DFT results

DD-PBE0 on HSE06 geometries gives F on O's site next to Si on Hf's site in monoclinic HfO2 (space group P21/c) (charge 0, spin 1/2, on the O site with 3 Hf at a mean 2.08 Å, about C1 symmetry) a total spin population on the F atoms of 0.05 electrons, a total spin population on the Hf atoms of 0.04 electrons, a total spin population on the O atoms of 0.32 electrons and a total spin population on the Si atoms of 0.59 electrons. HSE06 on r2SCAN geometries predicts that a Zn atom (bonded to 5 O; 3.86 Å from the defect) at an O vacancy holding one H (charge +1; as H on metal; the missing O was bonded to 3 In and 1 Ga; nearest metals Ga at 1.9 Å, In at 2.3 Å, In at 2.5 Å, In at 2.8 Å and In at 3.5 Å) in a-InGaZnO (In:Ga:Zn = 10:1:1) (remark: such values missed their lab check; a learned potential made the glass) has a ⁶⁷Zn NQCC (C_Q) of 15.7 MHz. r2SCAN predicts that hydrogen interstitial (H_i) in amorphous In-Mg oxide with In:Mg = 5:1 (145-atom sample no. 5) (remark: a learned potential made the glass; not checked against measurements) has a mean relative energy of all O-site configurations vs. the lowest-energy structure found, charge +1 of 0.78 eV and a standard deviation of the O-site energies, all sites, +1 charge state of 0.39 eV. LAK on r2SCAN geometries predicts that a Ga atom (neighbours O at 1.84, 1.85 and 1.86 Å; H at 1.58 Å; nearest metal Ga at 3.00 Å; 1.58 Å from the defect) at interstitial H (charge -1; as H on metal; nearest metals Ga at 1.6 Å, Zn at 1.9 Å, Ga at 3.0 Å, Ga at 3.2 Å and Ga at 3.2 Å) in amorphous Ga-Zn oxide (Ga:Zn = 5:1) (remark: such values missed their lab check; a learned potential made the glass; usually not the lowest form at this charge) has a ⁷¹Ga quadrupolar coupling constant C_Q of -5.0 MHz and a quadrupole asymmetry parameter η of 0.89. HSE06 on r2SCAN geometries predicts that an O atom (bonded to 4 Ga; 3.70 Å from the defect) at an O vacancy (charge +2; the missing O was bonded to 3 Ga; nearest metals Ga at 1.9 Å, Ga at 2.4 Å, Ga at 2.7 Å, Ga at 3.0 Å and Ga at 3.2 Å) in amorphous-phase Ga$_{2}$O$_{3}$ (remark: such values missed their lab check; a learned potential made the glass) has a ¹⁷O quadrupolar coupling constant C_Q of -2.69 MHz. RPBE//rev-vdW-DF2 gives the dissociation of adsorbed H$_{2}$O$_{2}$ into adsorbed OOH and H on CO-precovered Rh(111) (9.9 CO per nm²) (1.01 nm² cell) (remark: not checked against measurements; an adsorbed state may be short-lived) a reaction energy E$_{rxn}$, non-interacting separate adsorbates of 0.50 eV. PBEsol on r2SCAN geometries gives yttrium diffusing by the vacancy mechanism in TaN (space group P-6m2, hexagonal) (on Ta's site, paired with a vacancy of Ta, rich limits set by the pure elements or spontaneous vacancies, ignoring other compounds) (remark: the same calculation in r2SCAN missed its lab check; diffusion in real samples may be far faster) a diffusion activation energy at the equilibrium vacancy concentration under Ta-rich conditions of 6.70 eV and a diffusion activation energy at the equilibrium vacancy concentration under N-rich conditions of 4.03 eV. PBEsol on rescaled r2SCAN geometries predicts that a suspended 0.44 nm diameter [001]-oriented nanowire of Al$_{3}$Hf (space group I4/mmm, tetragonal) (D022 structure, 8 atoms per repeat, as Al6Hf2, 300 K, current along the wire) (remark: not checked against measurements; partly reconstructed from the ideal cut; very sensitive to the Fermi level) has a Sharvin conductance of 1.15 G₀, a ballistic conductance per unit cross-sectional area of 0.581 ×10¹⁵ S/m², an area-normalized ballistic conductance relative to bulk of 1.23, a ratio of electrical conductivity to that of the bulk for a common constant relaxation time of 0.850 and a percentage of ballistic conductance carried by majority-spin electrons of 45 %.